[SCAN+rVV10] Cs2VF4 (space group I4/mmm): ΔE_f = -3.12 eV atom⁻¹
[rev-vdW-DF2] CaH2S2 (space group P-3m1): ΔE_f = -1.00 eV atom⁻¹
[PET-OMat-S (machine-learned potential)] Hf3TiCN3 (space group I4mm): ΔE_f = -1.62 eV atom⁻¹
[DFT (r2SCAN)] BaScGa intermetallic (space group #129): ΔE_f = -0.47 eV atom⁻¹